First-principles data

underdense amorphous InGaZnO4 of density 5.24 g/cm³, O atom (bonded to 1 In and 2 Ga at 1.85 to 2.30 Å), pristine structure from quench run 8; LAK on r2SCAN geometries (remark: such values missed their lab check; a learned potential made the glass); quadrupole coupling C_Q of ¹⁷O 5.06 MHz